Calculated properties

| Formula | Symmetry | Case | Theory | Remark | Substitution energy E_sub [eV] |
|---|---|---|---|---|---|
| Mg2Zn4Se3Te3 | Cm | Bi substituting for Te (next to 4 Zn), 1 in 9 | LDA | doubtful: it includes the strain energy of another functional's geometry | 1.8 |